First-principles data

Ga2Ti6C (P-62m); r2SCAN+SOC; density of states within about 0.2 eV of the Fermi energy 0.600 states/eV per atom
AgLaMgCa (P4mm); PET-OMat-S (machine-learned potential); lowest optical-branch frequency at the BZ center (negative for an imaginary mode) 78.15 1/cm